Computed values

Al2PAs (space group R3m) | PET-OMat-S+D3(BJ) (machine-learned potential) | atomic volume 21 Å³/atom
In4AlSb5 (space group Imm2), at 1.5 gigapascals | PBEsol+D3(BJ) | atomic volume 32 Å³/atom